Simulation summary

| crystal | space group | functional | result |
|---|---|---|---|
| perovskite KVF3 | Pm-3m, No. 221 | r2SCAN+U shifted to the HSE06 gap | refractive index in the long-wavelength limit 1.50; electronic part of the relative permittivity (εel) 2.26; refractive index at 589 nm 1.52; Abbe value 66; direct absorption onset at α = 1 μm⁻¹ 5.77 eV; calculated energy difference ΔE (absorption onset minus band gap) 2.08 eV |
| Nd2TeO6 | P212121 | r2SCAN shifted to the HSE06 gap | refractive index in the long-wavelength limit 1.91; electronic part of the relative permittivity (εel) 3.63; refractive index at 589 nm 1.93; static electronic birefringence 0.018; birefringence (λ = 589 nm) 0.019; Abbe value 46 |
| BiSAt | P21/m, No. 11 | r2SCAN shifted to the HSE06 gap with spin–orbit coupling | refractive index in the long-wavelength limit 3.55; electronic part of the relative permittivity (εel) 12.6; refractive index at 589 nm 3.55; static electronic birefringence 0.732; birefringence (λ = 589 nm) 0.141; direct absorption onset at α = 1 μm⁻¹ 0.80 eV |
| CsNaTiS3 | C2/c | r2SCAN+rVV10 shifted to the HSE06 gap | refractive index in the long-wavelength limit 2.28; electronic part of the relative permittivity (εel) 5.18; refractive index at 589 nm 2.54; static electronic birefringence 0.223; birefringence (λ = 589 nm) 0.426; direct absorption onset at α = 1 μm⁻¹ 2.33 eV |